Within r2SCAN+rVV10, the etch step HBr(g) → Br (on 1 Cu) + H (on 1 O), with the surface's Cu-Cu formed, and Cu-Cu parted (HBr splitting its H-Br bond, starting over Cu and O) on clean Cu2O(111) surface (cell area 1.24 nm²) (remark: the surface is metastable, as it has a lower form) is found to have a zero-point correction to the reaction energy (from the separated reactants to the product) of 0.15 eV.